Mg2Cr2O7 [C2/m], (110) surface, 9.9 Å film by GGA-PBEsol → ionization energy 4.87 eV